ScTaGe (space group I4/mmm)
functional: DFT (r2SCAN)
average vacancy-set energy: 2.36 eV

tetragonal Ca₄MgSn₃ (space group I4/mcm, No. 140)
functional: DFT (r2SCAN)
average vacancy-set energy: 1.14 eV

cubic PaRu₃ (space group Pm3̄m, No. 221)
functional: DFT (r2SCAN)
average vacancy-set energy: 1.73 eV

D019 YAl₃
functional: DFT (r2SCAN)
average vacancy-set energy: 1.65 eV

Sc2MnAl3 (space group R-3m)
functional: DFT (r2SCAN)
average vacancy-set energy: 2.01 eV

orthorhombic LaYGe₂ (space group Pmn2₁, No. 31)
functional: DFT-PBEsol
average vacancy-set energy: 1.91 eV

hexagonal LaTaNi₂Si₂ (space group P6₃/mmc, No. 194)
functional: DFT (r2SCAN)
average vacancy-set energy: 2.29 eV

monoclinic Y₂NiCu₃ (space group P2₁/m, No. 11)
functional: DFT-PBEsol
average vacancy-set energy: 1.36 eV